Calculated properties

We ran r2SCAN on Hf6MoZn5 (Cmmm) and found that its permittivity at 633 nm (ε1) is 8.2 and its permittivity at 633 nm (ε2) is 25.
We ran r2SCAN on Th6Cd7 (Pbam) and found that its permittivity at 633 nm (ε1) is -18 and its permittivity at 633 nm (ε2) is 28.
When orthorhombic LuZrGe<sub>4</sub> (Amm2, no. 38) is calculated with r2SCAN, the permittivity at 633 nm (ε1) is -1.1 and the permittivity at 633 nm (ε2) is 22.
We ran r2SCAN on rhombohedral Ta<sub>2</sub>GaC (R3m, no. 160) and found that its permittivity at 633 nm (ε1) is 2.3 and its permittivity at 633 nm (ε2) is 19.
When rhombohedral Y<sub>8</sub>Sn<sub>3</sub>Te<sub>4</sub>Se (R-3m, no. 166) is calculated with r2SCAN+rVV10, the permittivity at 633 nm (ε1) is 5.7 and the permittivity at 633 nm (ε2) is 9.8.
We ran r2SCAN on cubic NaCu<sub>3</sub>MnS<sub>4</sub> (P-43m, no. 215) and found that its permittivity at 633 nm (ε1) is 3.9 and its permittivity at 633 nm (ε2) is 2.4.
When cubic WFe<sub>4</sub>Al (F-43m, no. 216) is calculated with r2SCAN, the permittivity at 633 nm (ε1) is 0.68 and the permittivity at 633 nm (ε2) is 27.
When tetragonal Y<sub>2</sub>Pt<sub>4</sub>Zn<sub>3</sub>Ga (P-4m2, no. 115) is calculated with r2SCAN, the permittivity at 633 nm (ε1) is -9.5 and the permittivity at 633 nm (ε2) is 14.
When monoclinic Hf<sub>4</sub>NSe<sub>5</sub> (C2/m, no. 12) is calculated with r2SCAN, the permittivity at 633 nm (ε1) is 12 and the permittivity at 633 nm (ε2) is 12.
We ran r2SCAN on hexagonal ScMgGe (P-62m, no. 189) and found that its permittivity at 633 nm (ε1) is 17 and its permittivity at 633 nm (ε2) is 20.
We ran r2SCAN on rhombohedral Ni<sub>3</sub>Cu<sub>2</sub>Si<sub>2</sub> (R-3m, no. 166) and found that its permittivity at 633 nm (ε1) is -1.8 and its permittivity at 633 nm (ε2) is 13.
When orthorhombic Sr<sub>3</sub>Ni<sub>2</sub>As<sub>3</sub> (Cmcm, no. 63) is calculated with r2SCAN, the permittivity at 633 nm (ε1) is 2.1 and the permittivity at 633 nm (ε2) is 14.
We ran r2SCAN on CaCu5Al2 (Immm) and found that its permittivity at 633 nm (ε1) is -19 and its permittivity at 633 nm (ε2) is 7.1.
We ran r2SCAN on Sr2NiPd3As4 (P-4m2) and found that its permittivity at 633 nm (ε1) is -5.9 and its permittivity at 633 nm (ε2) is 8.8.
We ran r2SCAN on orthorhombic Y<sub>2</sub>Co<sub>2</sub>NiB<sub>6</sub> (Cmmm, no. 65) and found that its permittivity at 633 nm (ε1) is -3.5 and its permittivity at 633 nm (ε2) is 21.
We ran r2SCAN on tetragonal YPd<sub>4</sub>AuAl<sub>2</sub> (I4/mmm, no. 139) and found that its permittivity at 633 nm (ε1) is 1.4 and its permittivity at 633 nm (ε2) is 17.